Calculated properties

MACE-MPA-0 (machine-learned potential) gives CdMnGeO4 [Imma] an isotropic shear modulus μ (Hill approximation) of 49.80 GPa and an isotropic Young's modulus in the Voigt–Reuss–Hill (VRH) scheme of 132.5 GPa.
DFT-PBEsol predicts that SrPb2Si2 [P-3m1] has a formation enthalpy of -0.02 eV per atom.
DFT (LDA) predicts that NiAg [Cmmm] has an average Fermi velocity of 3.004 10⁵ m/s and a largest local magnetic moment (spin contribution) of 0.119 μ_B.
PBE+D3(BJ) gives LiInPCl [R3m] (at 8 GPa) an a-axis length of 3.803 Å, a c of 17.14 Å, a calculated density of 4.366 g/cm3, a mean NN distance of 2.469 Å, a shortest Cl–X distance (X in the first shell) of 2.488 Å and a longest Cl–X distance (X = first-shell neighbor) of 2.488 Å.